| compound | space group | case | method | remark | result |
|---|---|---|---|---|---|
| C8H8Br4 | P2_1/c | P = 2 GPa | MS1 | - | theoretical band gap 3.81 eV |
| Te3As4 | R-3m | -3% uniaxial strain along [0001] | BEEF-vdW | doubtful: the k-mesh, or the interpolation on it, may be too coarse | N(E) within ~0.4 eV of EF 0.193 states/eV per atom |
| Mn3NbFe2 | P4/mmm | - | r²SCAN+rVV10 | - | ΔEf 0.14 eV per atom |
| Al6N2P3As | P3m1 | +2% equibiaxial strain in (0001) | DFT (PBEsol) | - | strain energy 7.595 meV atom⁻¹; average in-plane normal stress (+ tensile, − compressive) 3.525 GPa |